DFT results

amorphous phase of In-Ga-Zn-O with 4:2:3 cation stoichiometry, O atom (of a hydroxyl; neighbours Zn at 2.10 Å (which has 4 O), In at 2.16 Å (6 O), In at 2.25 Å (6 O); H at 0.989 Å; 0.99 Å from the defect) at interstitial H (charge +1; as a hydroxyl; nearest metals Zn at 2.4 Å, Zn at 2.5 Å, Ga at 2.6 Å, In at 2.7 Å and In at 2.8 Å), smeared by 1 eV, energy axis anchored to the peak position measured for ZnO; r2SCAN with a full core hole (remark: such values missed their lab check; a learned potential made the glass); rising-edge energy at 0.25 Mb in the O K-edge absorption spectrum 533.47 eV; normalized first moment of the O K-edge XAS spectrum over 528–548 eV 539.43 eV; oxygen K-shell absorption peak energy Ep (only peak) 538.5 eV
β-Si3N4(0001) with 6.0 NH2 and 6.0 NH per nm², reaction N-H* + In(NMe2)3 → N-In(NMe2)2* + HNMe2 (first ligand exchange), 1.50 nm² cell; RPBE//r2SCAN+rVV10 (remark: not checked against measurements); pre-reaction adsorption energy (negative = energetically favorable) 0.18 eV; E_rxn (non-interacting reactants to non-interacting products) -0.28 eV; energy of reaction ΔEr at the most favourable site studied (reactants and products both separated) 0.12 eV; net energy change for adsorption plus surface reaction, starting from separated reactants and excluding product desorption -0.17 eV; volatile by-product desorption energy -0.11 eV
amorphous phase of In-Ga-Zn-O with 2:3:1 cation stoichiometry, O atom (bonded to 2 In and 1 Ga; 3.56 Å from the defect) at an O vacancy with one H 2.9 Å away (charge -1; as H on metal; the missing O was bonded to 1 In and 2 Ga; the metals nearest to the vacant site are Ga at 1.4 Å, Ga at 1.6 Å, In at 2.2 Å, Ga at 2.8 Å and Ga at 3.5 Å); LAK on r2SCAN geometries (remark: such values missed their lab check; a learned potential made the glass; metals trap two of the electrons, and in HSE06 such forms are almost never as stable as charge +1); NQCC C_Q for ¹⁷O 4.86 MHz
Ag at the coincidence interface of Ru(0001) with bcc Ta(110), most stable site, one solute atom per 0.76 nm², matched at 6:5 surface cells, rotated by 19.5°, Ta strained by 0.2% and -1.8%; r²SCAN (remark: an idealized interface, with no sites tried inside the Ta); closest Ag-Ru separation at the solute atom 2.69 angstrom; closest Ag-Ta separation at the solute atom 2.72 angstrom; Ag solute charge from Bader analysis -0.35 e; Voronoi volume of the Ag solute 15.2 Å³
WF6(ads) on Si-terminated t-WSi2(112) (F precoverage = 14.5 nm⁻²), lateral cell area: 1.24 nm²; rev-vdW-DF2 (remark: this method missed its lab check on clean surfaces; the surface itself rearranges; the layer rearranges into a lower form than its reference; may include a further rebuilding of the surface; it binds differently on the clean surface); ΔΔE_ads vs. clean surface (positive = weaker binding) 0.59 eV
In0.5Ga0.5As(110) (clean surface), intact adsorbed aniline, θ = 0.69 nm⁻²; r2SCAN on r2SCAN+rVV10 geometries (remark: the alloy is an ordered stand-in); E_vac(with adsorbate) − E_vac(without adsorbate) -0.72 eV
zircon-type HfSiO4, Sc atom occupying a Hf lattice site, charge +1, spin 1, about C1 symmetry, nucleus: Si with 4 O at 1.60 to 1.71 Å, 1.71 Å from the atom with the most spin; r2SCAN on HSE06 geometries (remark: a lower, rearranged state exists); site spin magnetisation (Voronoi-cell integration) -0.013 electrons
surface reaction HCOOH_ads → HCOO_ads + H_ads on Ir(111) with 7.8 × 10¹⁴ cm⁻² of preadsorbed CO, lateral cell area: 1.03 nm²; optB88-vdW//rev-vdW-DF2 (remark: not checked against measurements); ΔE_rxn (species adsorbed separately) -0.52 eV